Computed values

| compound | symmetry | theory | mean density of states in a window of roughly ±0.2 eV centred on EF [states/eV per atom] | ⟨vF⟩ [10⁵ m/s] |
|---|---|---|---|---|
| RhPt3 | I4/mmm, #139 | r2SCAN+SOC | 1.660 | 3.150 |